{"compound": "AgY2", "space_group": "I4/mcm", "method": "r2SCAN+SOC", "DOS near EF (about ±0.2 eV) [states/eV per atom]": 1.733}